DFT-r2SCAN predicts that the (110) surface of USeTe (Pnma) (3.7 Å film) has a net spin moment of 0.67 μB/atom.

DFT-PBEsol predicts that triclinic CuO8P2Zn2 (P-1) has a net spin moment of 0.08 μB/atom.

rVV10 predicts that orthorhombic CoPtSnU2 (Pmc21) has a net spin moment of 0.66 μB/atom.

DFT-HSE06 gives the (0001) facet of hexagonal Al3Cr (P63/mmc) (9.1 Å thick film) a net spin moment of 0.84 μB/atom.

DFT-HSE06 gives the (11-20) facet of trigonal Co3Ni2Rh (P3m1) (5.1 Å thick film) (remark: doubtful: the run may have ended in a false, metastable or unconverged electronic or spin state) a net spin moment of 1.51 μB/atom.

r2SCAN+rVV10 gives the (111) surface of Fe3Ge (Pm-3m) (8.3 Å film) a net spin moment of 1.88 μB/atom.

DFT-HSE06 predicts that orthorhombic Cd2Ge4Mn3Re3 (Cmmm) has a net spin moment of 0.93 μB/atom.

DFT (LDA) predicts that orthorhombic Co3Ge3Ti2W (Amm2) has a net spin moment of 0.00 μB/atom.